Compound  Space group  System  Method  Remark  Result
orthorhombic Pb3ZrTi2O9  No. 25  N substituting for O, on the 1c site with fractional coordinates (0.5, 0, 0.65)  r²SCAN with HSE06 band edges  -  0–0 transition energy for electron capture starting from charge state 0 2.70 eV; relaxation energy for electron capture in charge state 0 0.83 eV; mean phonon energy of the q → q − 1 electron-capture transition with q = 0 58 meV; Huang–Rhys factor S (lower bound, electron capture, q = 0) 14.3; classical barrier for nonradiative electron capture in the 0 charge state 1.05 eV; emission maximum assuming radiative electron capture by a center of charge 0 1.86 eV
3C-SiC  No. 216  Co substituting for C, in the growth environment that most promotes this defect  r²SCAN with HSE06 band edges  further charges may be stable  formation energy at the VBM for charge state +3 2.71 eV; formation energy at the VBM for charge state +2 2.67 eV; formation energy at the VBM for charge state +1 3.24 eV; formation energy at the VBM for charge state -1 8.07 eV
orthorhombic PbUO2(SeO3)2  No. 26  C substituting for O, on the 4c site with fractional coordinates (0.35, 0.35, 0.61)  HSE06  further charges may be stable  (+4/+1) level relative to the valence band maximum 1.47 eV; (+4/+1) level's depth below the conduction band minimum 2.08 eV; (+1/0) level relative to the valence band maximum 1.50 eV; donor ionization energy (+1/0) 2.05 eV
W7MoSe16  P-6m2  neutral W vacancy, site 1a at 0 0 0, W-rich  r²SCAN+rVV10  -  change in total magnetic moment 0.0 μB